Calculated properties

With rev-vdW-DF2, we obtain for trigonal SnH4 (P-3m1) a crystal density of 2.29 g/cm^3, a decomposition energy ΔEd (compound minus competing phases) of 121 meV/atom and an electronic density of states at the Fermi level N(EF) of 0.11 per eV per atom.